{"compound": "freestanding ZrO2 membrane with (-111) faces and 6 cation layers, derived from the monoclinic P21/c polymorph", "system": "bare, doped with 1 Zn for Zr and 1 O vacancy per 44 Å² cell, dopants in the outermost cation layer", "method": "PBEsol on r2SCAN+rVV10 geometries", "remark": "not checked against measurements", "solution energy, taking up wurtzite ZnO and giving off monoclinic ZrO2 [eV per Zn]": 0.388, "Δ(E_vac,near − E_vac,far) on doping (faces near to and far from the dopants) [eV]": 0.08}